Q: What does vdW-DF-cx give for NbSeS (space group R-3m)?
A: The density of states within about 0.4 eV of the Fermi level is 0.526 states/eV per atom.

Task: estimate the TM result for CoNi5 (space group P-62m).
Answer: density of states within about 0.2 eV of the Fermi level 1.448 states/eV per atom, spin polarisation near the Fermi level -78.83 % and largest spin moment on one atom 1.861 μB

Q: What does GAM give for orthorhombic ScIn<sub>3</sub>AlN<sub>5</sub> (space group Imm2) ((001) plane strained biaxially by +2%)?
A: The calculated band gap is 0.58 eV.

Q: What does MACE-MPA-0 (machine-learned potential) give for hexagonal Cr<sub>4</sub>AlN<sub>3</sub> (space group P6<sub>3</sub>/mmc)?
A: The energy of formation is -0.38 eV per atom.

Task: estimate the SevenNet-0 (machine-learned potential) result for orthorhombic Hf<sub>2</sub>Nb<sub>3</sub>RuN<sub>6</sub> (space group Amm2) (remark: without LO-TO splitting).
Answer: top optical phonon 652 cm⁻¹

Q: What does r2SCAN give for Ba2GaSe (space group Cmcm)?
A: The lattice constant a is 4.779 Å, the lattice constant b is 27.33 Å, the lattice constant c is 4.549 Å, the density is 4.734 g/cm³, the mean distance to the nearest neighbour is 3.141 Å and the shortest distance from Ba to its first shell of neighbours is 3.282 Å.

Task: estimate the PBEsol+DMFT result for orthorhombic Y<sub>2</sub>Ni<sub>2</sub>Zn (space group Immm) ([100]–[010] shear strain: +2.25%).
Answer: largest lasting moment of a d shell in the paramagnet 0.038 μB, largest instantaneous moment of a d shell 0.996 μB and mass enhancement of the quasiparticles 1.110

Q: What does PBEsol give for monoclinic SnGe<sub>2</sub>SeTe<sub>2</sub> (space group Cm) (ε_[010] = +1.5%, uniaxial)?
A: The volume is 26.6 Å³ per atom.

Task: estimate the HSE06 result for Hf4Ag3PdCu4 (space group Pmm2) (remark: doubtful: it includes the strain energy of another functional's geometry).
Answer: energy relative to the I4mm order -2.184 meV/atom

Q: What does r2SCAN give for AgCu3Al6 (space group P3m1)?
A: The energy of formation is -0.12 eV per atom.

Q: What does PBEsol+SOC give for tetragonal TiAg<sub>5</sub> (space group P4/mmm)?
A: The density of states within about 0.2 eV of the Fermi level is 0.625 states/eV per atom, the largest spin moment on one atom is 0.692 μB and the largest orbital moment on one atom, in size is 0.014 μB.

Task: estimate the SOGGA result for LaIr2Zn2 (space group I4/mmm).
Answer: density of states within about 0.2 eV of the Fermi level 0.456 states/eV per atom

Q: What does HSE06 give for Nb7Ru (space group Im-3m) (+4.5% uniaxial strain along [001], other dimensions held)?
A: The calculated band gap is 0.00 eV.

Task: estimate the LDA result for monoclinic Bi<sub>3</sub>SbO<sub>2</sub>S<sub>4</sub> (space group Cm) (under 4.5 GPa).
Answer: hole mass (harmonic mean over directions) 0.819 m_e

Q: What does HSE06 give for orthorhombic Ca<sub>2</sub>AlNS<sub>2</sub> (space group Cmc2<sub>1</sub>)?
A: The density is 2.410 g/cm³, the mean distance to the nearest neighbour is 2.165 Å, the lattice constant a is 13.25 Å, the lattice constant b is 6.812 Å, the lattice constant c is 5.658 Å and the mean distance from the Ca site to its first shell of neighbours is 2.308 Å.

Task: estimate the MACE-MPA-0+D3(BJ) (machine-learned potential) result for C14H8S2 (space group P21/c).
Answer: volume 11.2 Å³ per atom